[GGA-PBEsol] Co monomer on Al(111) with a quarter of the first-layer atoms replaced by Pt (remark: not checked against measurements; a lower route may have been missed; a lower site may have been missed; the adatom is metastable, as it's lower once it enters or rearranges the surface; it may sink or react before it hops; functionals disagree on its spin; the added element's arrangement is assumed): adatom–substrate atom exchange barrier = 0.079 eV
[r2SCAN on r2SCAN+rVV10 geometries] fluorinated monoclinic HfO2(001), with 7.6 bridging F per nm², F atom (bonded to Cl; F-Cl 1.66 Å) of intact adsorbed ClF3, coverage 0.95 per nm² (remark: one of several forms of this termination; the surface is metastable, as it has a lower form; at best metastable, as a reacted form is lower): F Bader charge (ground state) = -0.42 e
[HSE06 ΔSCF] amorphous ZrO2/amorphous Al2O3 heterostructure, O atom (bonded to 1 Al at 1.86 Å and 2 Zr at 2.09 to 2.14 Å; 2.3 Å from the defect's centre; 0.1 Å into the amorphous ZrO2 from the interface) at an O vacancy (charge +2; 1.8 Å into the amorphous ZrO2 from the interface) in a stack (remark: atoms' shifts narrowly missed their lab check; one small model of the interface; includes a wider rearrangement of the stack): O 1s chemical shift relative to the same atom in the absence of the defect = 0.84 eV
[r2SCAN+rVV10] bare CuO(111), reaction Cu* + 2 HCl(g) + 2 NH3(g) → Cu vacancy holding 2 H + CuCl2(NH3)2(g) at a top Cu atom (originally bonded to 3 O), 1.39 nm² cell (remark: not checked against measurements; another spin state is close in energy; r2SCAN+rVV10 distorts this crystal's cell): overall reaction energy per removed atom = -2.62 eV
[HSE06 (relaxed in HSE06) + transition-state theory with r2SCAN prefactors] V_O in amorphous In-Zn-O (In:Zn = 2:1 at. ratio), 168-atom sample no. 7 (remark: a learned potential made the glass; not checked against measurements; corrected for the glass's own relaxation): log10 of the frequency factor D_0 for diffusion in cm²/s, charge +2, 100–400 °C = -1.7
[r2SCAN molecular dynamics] bare C54-TiSi2(001), recoil ejection of Si from the surface, kick 25° from the outward normal at a random open azimuth to the Si atom, which has 4 Si-Ti and 3 Si-Si bonds to the surface and is outermost, 1.57 nm² cell at 0 K, one trajectory after a recoil of 8.072 eV: kinetic energy of the silicon atom's motion normal to the surface at 8.53 fs into the trajectory = 6.24 eV, kinetic energy of the silicon atom's motion normal to the surface at 16.09 fs into the trajectory = 5.82 eV, kinetic energy of the silicon atom's motion normal to the surface at 23.94 fs into the trajectory = 5.29 eV, kinetic energy of the silicon atom's motion normal to the surface at 32.19 fs into the trajectory = 4.36 eV, kinetic energy of the silicon atom's motion normal to the surface at 42.73 fs into the trajectory = 3.11 eV, kinetic energy of the silicon atom's motion normal to the surface at 54.36 fs into the trajectory = 2.28 eV
[r²SCAN] bixbyite In2O3 (Ia-3), N on O's site next to N on O's site, charge +2, C2 symmetry, atom: one of the defect's two N, with 1 N and 3 In as neighbours: maximum eigenvalue of the atom's 3×3 on-site Hessian block (all other atoms frozen) = 48.6 eV/Å², middle eigenvalue of the on-site force-constant matrix with all other atoms held fixed = 7.45 eV/Å², on-site force constant along the softest direction (all other atoms fixed) = 4.37 eV/Å²
[HSE06-D3(BJ)//r2SCAN+rVV10] β-Si3N4(10-10) with NH2 and NH coverages of 4.5 and 4.5 nm⁻², etch step (*N)2SiF2 + HCl(g) → (*N)SiClF2 + *NH (HCl breaking the Si-N back bond; once the site has reacted with 1 HF), 1.32 nm² cell (remark: r2SCAN+rVV10 missed its lab check on barriers; a higher saddle may lie on the way; the saddle covers only a later part of the step): saddle-point energy relative to the separated-reactant asymptote = 1.16 eV
[r²SCAN] a Si dangling bond (backed by three O) near the interface of nitrided SiO2 on Si0.75Ge0.25(110) strained to Si, 6.1 Å into the amorphous SiO2 from interface 1, total charge 0, reaction: Si• + HF → Si-F + H (remark: one path at one site in one model; the released atom ends up bonded, not free; not checked against measurements): energy at the top of the minimum-energy path relative to the unreacted neutral dangling bond and isolated HF = 0.54 eV, final-state energy relative to the isolated neutral dangling bond and gas-phase HF = -2.06 eV
[r2SCAN+rVV10] one Cu adatom at the A step of Mg(0001), the step with a square microfacet (remark: this method missed its lab check on metal adatoms; the adatom is metastable, as it's lower once it enters or rearranges the surface): adatom binding energy at the foot of the step, relative to the free atom (negative if bound) = -3.520 eV
[HSE06 on r2SCAN geometries] amorphous In-Ga-Zn oxide (In:Ga:Zn = 5:1:6), O atom (bonded to 2 In and 2 Zn at 1.99 to 2.20 Å), defect-free, quenched sample 7 (remark: such values missed their lab check; a learned potential made the glass): ¹⁷O NMR quadrupolar coupling parameter C_Q = 2.26 MHz
[DD-PBE0 on HSE06 geometries] diamond cubic Si, Au_Si-Bi_Si pair, charge -1, spin 1/2, about C1 symmetry, nucleus: Si with 3 Si at 2.32 Å and 1 Au at 2.35 Å, 4.13 Å from the atom with the most spin: local spin population from Voronoi analysis = 0.016 electrons
[r²SCAN] wurtzite GaN, Mn_Ga-Si_Ga pair, charge 0, Cs symmetry, local vibrational mode: the 2nd highest of 8 (remark: may lie within the host's longitudinal optical band): mode kinetic energy fraction on N at 1.78 Å from the defect Si atom (higher value of 2 such neighbors) = 0.37, fractional contribution of the defect's silicon atom to the kinetic energy of the mode = 0.23, fraction of the mode's kinetic energy on an N atom 1.78 Å from the defect's Si (smaller fraction of 2 such atoms) = 0.14, polar angle θ of the displacement relative to c (defect Si) = 84 deg
[a mean-field microkinetic model on rev-vdW-DF2 (worse than guessing on published processes)] thermal ALD of ZrAl3 on Al-terminated D023-ZrAl3(110) from ZrI4, then AlH3(N(CH3)3), doses: 10 Pa for 2 s then 100 Pa for 10 s, with 5 s purges (remark: this model missed its lab check; some by-products' volatility is assumed; the cycles deposit an excess of the co-reactant's metal, off the film's composition; the amount may depend on the film's assumed reach; the co-reactant alone keeps depositing its own metal): net per-cycle Al growth at 300 °C = 1.1e+07 atoms/nm², net per-cycle Zr growth at 300 °C = 6.5 atoms/nm², net per-cycle Al growth at 400 °C = 1.1e+07 atoms/nm², net per-cycle Zr growth at 400 °C = 7.1 atoms/nm²
[rev-vdW-DF2//r2SCAN+rVV10] 5-coordinate surface site on α-AlF3(01-12), ligand transfer F* + SiCl(CH3)3 → Cl* + SiF(CH3)3, which hands Cl to a top Al atom (originally bonded to 5 F), 1.92 nm² cell (remark: not checked against measurements): adsorption energy of the reactant in the initial state, negative when bound = -0.98 eV, ΔE_rxn (separated reactants → adsorbed products, before desorption) = -0.92 eV
[r²SCAN] amorphous oxide of Ga and Zn in the atomic ratio 2:1, Ga atom (bonded to 5 O; to 4 O without the defect; 3.75 Å from the defect) at an O vacancy (charge +2; the missing O was bonded to 2 Ga and 1 Zn; nearest metals Ga at 1.9 Å, Ga at 2.2 Å, Zn at 2.5 Å, Ga at 3.4 Å and Ga at 3.5 Å) (remark: not checked against measurements; a learned potential made the glass; without the cell's charged background, about 0.2 eV higher per unit of positive charge; with the core hole its sign may differ): initial-state gallium 1s core-electron binding energy minus its mean value in the film without defects = -0.36 eV, initial-state gallium 1s core-electron binding energy minus that of the same atom without the defect = -0.06 eV
[rev-vdW-DF2 + harmonic transition-state theory] outdiffusion of atomic oxygen at the silicon/titanium-terminated Ti5Si3(0001) surface, the most weakly bound atom of an adsorbed layer of 4.2 O atoms/nm² (2 per cell), with the others left on the surface, from its most stable site 2.15 to 4.3 Å deep to that up to 2.15 Å deep (remark: not checked against measurements; run without spin, though it may be magnetic): log10 of the rate coefficient in 1/s at 200 °C = -19.2, log10 of the rate coefficient in 1/s at 300 °C = -13.6, log10 of the rate coefficient in 1/s at 400 °C = -9.7
[HSE06 on r2SCAN geometries] amorphous InGaZnO4 quenched at 3 K/ps, O atom (bonded to 1 In, 1 Ga and 1 Zn; 2.64 Å from the defect) at interstitial H (charge -1; as a hydroxyl; nearest metals Ga at 2.4 Å, Ga at 2.4 Å, Zn at 2.6 Å, Ga at 3.2 Å and Ga at 3.3 Å) (remark: such values missed their lab check; a learned potential made the glass; it may ionize in a larger cell; metals trap two of the electrons, and in HSE06 such forms are almost never as stable as charge +1): ¹⁷O NMR quadrupolar coupling parameter C_Q = 5.49 MHz
[LDA on r2SCAN+rVV10 geometries] vacuum-separated Hf0.5Zr0.5O2 (110) slab containing 8 cation layers and constructed from the monoclinic structure (space group P21/c), Hf and Zr in alternate planes, with 1 HCl taken up on each face per 38 Å² cell (remark: not checked against measurements; sensitive to the arrangement of H): absolute difference in E_vac between the top and bottom surfaces = 0.12 eV
[r²SCAN] Ir (Fm-3m), Ti-H pair (Ti on Ir's site and interstitial H), 108-site supercell, 3.37 Å apart, sharing 3 host neighbours, H beside 6 Ir (remark: not checked against measurements): E_bind (> 0 attractive, < 0 repulsive) = 0.055 eV
[r2SCAN+rVV10] rearranged form of amorphous SiO2 with free OH, after adsorbing 4.1 HF per nm², reaction HF(g) → HF(surface, split or whole), 1.45 nm² cell (remark: not checked against measurements; a rebuilt layer, which a real surface needn't reach; its edge-sharing tetrahedra may be unusually reactive; one patch of a glass that a learned potential made): mean energy change of the reaction on going from 2.8 nm⁻² to this coverage = -0.88 eV
[harmonic transition-state theory on rev-vdW-DF2] reaction Ru(cymene)(chd)* → Ru(chd)* + cymene* on Ru(0001) precovered with 5.7 NH per nm², 1.59 nm² cell, chd: 1,3-cyclohexadiene, cymene: p-cymene (remark: this method missed its lab check on clean surfaces' barriers; the path may rise further; only an estimate, as no saddle converged; may be too fast, as any rise to the separated fragments isn't counted): log10(k_1/s⁻¹), forward step, T = 200 °C = 0.4, log10(k_1/s⁻¹), forward step, T = 300 °C = 2.4, log10(k_1/s⁻¹), forward step, T = 400 °C = 3.8
[r²SCAN] ZrC (Fm-3m, No. 225), F_i migration, at rest F takes a site of C and pushes that atom out, at the highest saddle for diffusion in three dimensions, F next to 1 C: lower vibrational energy ħω of F perpendicular to the migration path (host atoms fixed) = 58 meV, vibrational quantum of F for the higher of two modes orthogonal to the reaction coordinate (rigid host) = 78 meV
[HSE06 on r2SCAN+rVV10 geometries] bilayer of HfSSe (S-Hf-Se from the bottom) on HfSSe (Se-Hf-S from the bottom) in AcB CbA stacking, sites lettered from the bottom, anions in capitals (remark: not checked against measurements): theoretical band gap E_g = 1.36 eV